{"formula": "gas-phase reaction B(NEt2)3 → B(NHEt)(NEt2)2 + C2H4", "xc": "transition-state theory on ωB97M-V//PBE0-D3(BJ)", "remark": "not checked against measurements", "decadic logarithm of k∞ in s⁻¹ at a temperature of 200 °C": -19.0, "decadic logarithm of k∞ in s⁻¹ at a temperature of 300 °C": -13.2, "decadic logarithm of k∞ in s⁻¹ at a temperature of 400 °C": -9.2}
{"formula": "gaseous Ru(acac)2(CO)2⁻", "case": "doublet, anion of: bis(acetylacetonato)dicarbonylruthenium", "xc": "ωB97X-D3(BJ)", "Hirshfeld partial charge on ruthenium [e]": 0.40, "Hirshfeld charge on each acetylacetonato ligand [e]": -0.52, "Hirshfeld charge per carbonyl ligand [e]": -0.18, "Ru Hirshfeld spin population": 0.87, "Hirshfeld spin population on each acetylacetonato ligand": 0.08, "Hirshfeld spin population on each CO ligand": -0.01}
{"formula": "hydroxylated m-HfO2(-111) slab with 2.3 singly coordinated and 2.3 bridge-bonded OH groups per nm² of surface", "case": "surface O atom (bonded to H and Hf, and to Hf of the adsorbate; level with the adsorbate-free surface's top heavy atom) beside intact adsorbed Hf(NEtMe)4, adsorbate coverage of 0.76 per nm²", "xc": "PBEsol ΔSCF on r2SCAN+rVV10 geometries", "remark": "its lab check passed, but had no case like this", "O 1s core-level binding energy (CLBE, from the surface's pre-adsorption vacuum level, aligned to one measured peak) [eV]": 536.85, "ΔBE(O 1s) vs. the substrate peak [eV]": 1.51}
{"formula": "β-Si3N4", "case": "chromium substitutional on silicon, neutral charge state, spin moment 2 μ_B, defect density 1×10²⁰ cm⁻³, orientationally averaged", "xc": "HSE06 (partly with r2SCAN force constants) + T-matrix and Boltzmann transport", "remark": "the same calculation in r2SCAN missed its lab check; leaves out scattering by the defect's spin or reorientation; this method makes the pure crystal's conductivity far too high", "lattice thermal conductivity κ_L at 300 K in the mass-only approximation for defect scattering [W/m·K]": 159, "lattice thermal conductivity at 300 K with defect scattering from force-constant changes only [W/m·K]": 135}
{"formula": "second transition state in the aqueous cleavage of the Si-H bond of Si(OSiH3)3-H (a cluster model of silicon's native oxide) by HF2⁻", "case": "3 further explicit waters, etchant at 1 mol/L, associative path; at this point: Si-O breaks", "xc": "B3LYP-D4/C-PCM", "Si–H_LG distance (LG: leaving group) [Å]": 1.481, "imaginary-mode frequency ν_i (magnitude) [1/cm]": 65}
{"formula": "Mg and Sn co-doped wurtzite AlN (25% and 25% of cation sites, respectively)", "case": "relaxed lattice parameters and positions (zero stress), one Al24Mg12Sn12N48 SQS, no configurational averaging", "xc": "r2SCAN+rVV10", "volumetric mass density [g/cc]": 4.374, "effective polar optical phonon frequency in the plane normal to c [1/cm]": 566, "effective polar optical phonon frequency parallel to the c axis [1/cm]": 517}
{"formula": "near-interface trivalent carbon defect (C in place of a top-layer Si, bound to three C) in model 4 of the polar-face SiO2/4H-SiC stack", "case": "0.9 Å into the 4H-SiC from interface 1, the Si face, (0001), of 4H-SiC against SiO2, total charge -1, reaction: C-H + H in a bond of the channel → bare C + H2", "xc": "DFT (r2SCAN)", "remark": "one path at one site in one model; the bonds that change differ from those named; the same calculation in HSE06 missed its lab check", "energy of the initial state relative to the neutral dangling bond alone, H2 in the gas and an electron at the conduction edge of 4H-SiC [eV]": -0.81, "energy of the transition state relative to the neutral dangling bond alone, H2 in the gas and an electron at the conduction edge of 4H-SiC [eV]": 0.85, "energy of the final state relative to the neutral dangling bond alone, H2 in the gas and an electron at the conduction edge of 4H-SiC [eV]": 0.35}
{"formula": "the gas-phase dissociative electron attachment e⁻ + RhOBr → RhO + Br⁻", "xc": "PBE0-D3(BJ)//ωB97X-D3(BJ)", "remark": "not checked against measurements", "0 K thermochemical threshold energy [eV]": -0.45}
{"formula": "gas-phase reaction TaCl4(NEtMe) → TaCl4(NHMe) + C2H4", "xc": "CCSD(T)//PBE0-D3(BJ)", "remark": "not checked against measurements", "one-step enthalpic barrier at 298 K [kJ/mol]": 260.5}
{"formula": "a free-standing (101) film of 8 cation layers cut from polar orthorhombic (Pca21) ZrO2", "case": "polar axis c, at -3% biaxial strain, bare, faces named by its polarization as cut", "xc": "r2SCAN+rVV10", "remark": "not checked against measurements; the film left that phase as it relaxed, and what it became depends on the search", "cation interlayer distance d_1,2, counted from the positive polar face [Å]": 1.702, "cation interlayer distance d_2,3, counted from the positive polar face [Å]": 2.011, "cation interlayer distance d_3,4, counted from the positive polar face [Å]": 2.016, "cation interlayer distance d_4,5, counted from the positive polar face [Å]": 1.950, "cation interlayer distance d_5,6, counted from the positive polar face [Å]": 2.015, "cation interlayer distance d_6,7, counted from the positive polar face [Å]": 2.012}
{"formula": "Hf + S dissociation channel of the isolated HfS molecule", "xc": "CCSD(T)//ωB97X-D3(BJ)", "remark": "not checked against measurements; includes a large, rough spin-orbit shift; an atom's spin-orbit lowering may be too small", "bond dissociation energy at 0 K [eV]": 6.03}
{"formula": "rhombohedral GeTe", "case": "boron substitutional on germanium", "xc": "DD-RSH-CAM", "remark": "a charge may not be stable; this method missed its lab check", "lowest stable charge state [e]": -1}
{"formula": "F2 adsorbed on bare θ-TaN(0001), ending in Ta", "case": "coverage 1.12 per nm², reacted: split into 2 × F (on Ta), 1 F-F bond opened", "xc": "RPBE", "remark": "the same calculation in r2SCAN+rVV10 missed its lab check; the surface is metastable, as it has a lower form", "E_ads for reactive adsorption from the gas phase (negative if exothermic) [eV]": -8.98}
{"formula": "dissociative attachment process e + BI2 → I⁻ + BI in the gas phase", "xc": "r2SCAN-D4//ωB97X-D3(BJ)", "remark": "not checked against measurements", "0 K thermochemical threshold energy [eV]": -0.46}
{"formula": "ordered PbZr0.5Ti0.5O3", "sg": "#160", "case": "antimony substitutional on lead, Wyckoff 3a site, 9-fold coordinated by O, mean neighbour distance 2.77 Å", "xc": "r2SCAN with HSE06 band edges", "remark": "a further charge may be stable; this method missed its lab check", "max. stable charge state q [e]": 3, "lowest stable charge state [e]": 1}
{"formula": "Si(110) with all other surface sites terminated by H", "case": "reaction Si2Cl6(g) → Si2Cl5* + Cl* (dissociative adsorption) at two bonded surface atoms (bare Si and bare Si), 1.25 nm² surface cell", "xc": "rev-vdW-DF2//r2SCAN+rVV10", "remark": "not checked against measurements", "E_ads before reaction (negative = bound) [eV]": -0.45, "product energy relative to the isolated reactants [eV]": -2.16}
{"formula": "regular-density glassy SiO2 (structure created by bond switching)", "case": "one H2O molecule, at the bottleneck of one simulation cell, within a ring of 7 Si and 7 O, centered 2.33 Å from the nearest atom of the unperturbed glass, shortest contact H···O 1.80 Å", "xc": "rev-vdW-DF2 on r2SCAN+rVV10 geometries", "remark": "not checked against measurements; the glass is a bond-switching model", "permeation activation energy E_P (maximum along the most favorable pathway through the glass, measured from the free gas) [eV]": 0.37, "E_a for diffusion (highest transition state on the easiest route through the glass vs. the most stable site) [eV]": 0.87}
{"formula": "intermediate formed when Ga(CH3)3 undergoes gas-phase ligand exchange with AlI3 to yield Ga(CH3)2I and Al(CH3)I2", "case": "singlet state, old and new bonds both present", "xc": "ωB97X-D3(BJ)", "d(Ga–C) for the bond broken by the reaction [Å]": 2.27, "Ga-C Mayer bond order (bond broken by the reaction)": 0.39, "d(Al–I) for the bond broken by the reaction [Å]": 2.59, "Al-I Mayer bond order (bond broken by the reaction)": 0.77, "r(Ga–I) for the bond made in the reaction [Å]": 2.68, "Mayer bond order (MBO) of the Ga–I bond created during the reaction": 0.51}
{"formula": "AlAs", "case": "vacancy on As's site, defect charge +1, concentration 1e20 cm⁻³, carrier-phonon scattering not included", "xc": "HSE06 (partly with r2SCAN force constants) + T-matrix and Boltzmann transport", "remark": "the same calculation in r2SCAN missed its lab check on dopants that give free carriers; the defect's scattering is probably a little low; a lower structure may have been missed; this charge state may not be the stable one; rough, as an atom is too loosely held to be harmonic", "⟨τ_ph-def⁻¹⟩ at 0.5 THz [ns⁻¹]": 1.9, "⟨τ_ph-def⁻¹⟩ at 1 THz [ns⁻¹]": 760, "⟨τ_ph-def⁻¹⟩ at 1.5 THz [ns⁻¹]": 39, "⟨τ_ph-def⁻¹⟩ at 2 THz [ns⁻¹]": 30, "⟨τ_ph-def⁻¹⟩ at 3 THz [ns⁻¹]": 69, "⟨τ_ph-def⁻¹⟩ at 4 THz [ns⁻¹]": 96}
{"formula": "MoO2Cl2* → MoOCl2* + O* on Mo(110) already carrying 23.2 × 10¹⁴ B adatoms/cm²", "case": "1.12 nm² surface supercell", "xc": "RPBE//rev-vdW-DF2", "E_a from the adsorbed reactant [eV]": 0.36, "apparent activation energy relative to the gas-phase reactant [eV]": -0.12, "ΔE_a,app (covered − clean), with gas-phase reference states [eV]": 2.69}
{"formula": "the aqueous cleavage of the Si-O bond of Si(OSiH3)2F-OSiH3 (a cluster model of SiO2) by water (helped by NH3)", "case": "3 further explicit waters, etchant at 1 mol/L, associative path", "xc": "ωB97M-V/C-PCM//B3LYP-D4", "remark": "this method missed its lab check", "ΔG‡ at 25 °C (maximum rise in G from the reactants or any prior minimum) [kJ/mol]": 60.1, "lg(k/s⁻¹) per bond from Eyring theory at 25 °C and c(etchant) = 1 mol/L": 2.3}
{"formula": "amorphous GaZnO_x (Ga/Zn = 1/1)", "case": "Zn atom (with a share of the trapped electrons; neighbours O at 2.01, 2.20 and 2.27 Å; nearest metal Zn at 2.49 Å; 2.59 Å from the defect) at interstitial H (charge -1; as a hydroxyl; nearest metals Zn at 2.5 Å, Ga at 2.6 Å, Zn at 2.6 Å, Zn at 2.6 Å and Zn at 2.6 Å)", "xc": "HSE06 on r2SCAN geometries", "remark": "such values missed their lab check; a learned potential made the glass; it may ionize in a larger cell; metals trap two of the electrons, and in HSE06 such forms are almost never as stable as charge +1; includes a lasting rearrangement of the glass; the sign means little, as η is near 1", "⁶⁷Zn quadrupole coupling constant (C_Q) [MHz]": 21.0, "electric field gradient asymmetry parameter": 0.97}
{"formula": "one copper atom on free-standing monolayer 1H-WSe2 with oxygen in place of one selenium of the upper face", "case": "at the saddle point for penetration through the sheet", "xc": "r2SCAN+rVV10", "distortion energy of the sheet [eV]": 5.32}
{"formula": "gaseous PtF5⁺", "case": "triplet, cation of: platinum pentafluoride", "xc": "ωB97M-V//ωB97X-D3(BJ)", "remark": "the singlet is spin-contaminated, so the true gap is probably about twice this", "electronic energy difference (singlet minus triplet) [eV]": 0.17}